r2SCAN predicts that ZnVO2(PO4) [P1] has a volume per atom of 14.7 Å³ per atom.